compound; space group; system; functional; remark; Rh-rich equilibrium activation enthalpy of diffusion via V_Rh, with its most stable site as the zero of energy [eV]; Al-rich equilibrium activation enthalpy of diffusion via V_Rh, with its most stable site as the zero of energy [eV]
AlRh; Pm-3m; solute Sn atoms, rich limits set by the pure elements or spontaneous vacancies, ignoring other compounds; RPBE on r2SCAN geometries; "the same calculation in r2SCAN missed its lab check; may not be converged with the cell's size; this route is in doubt"; 8.44; 3.68